{"compound": "B3 magnesium selenide", "system": "(110) plane strained biaxially by -2.25%", "method": "MS1", "energy difference ΔE with respect to the unstrained lattice [meV atom⁻¹]": 7.125, "mean biaxial stress (tension positive) [GPa]": -1.869}